Computed values

orthorhombic Al3P2As [C222] | LDA | formation energy from the elements: -0.55 eV atom⁻¹
trigonal YLiS2 [P-3m1] | r²SCAN | CBM effective mass: 0.61 m0
orthorhombic ordered W1.5Mo3.5Ta [Immm] | r²SCAN | Ta–neighbour distance averaged over the 8 closest atoms: 2.759 Å
cubic AlIrTaLi [F-43m] | PET-OMat-S (machine-learned potential) | bulk modulus: 178 GPa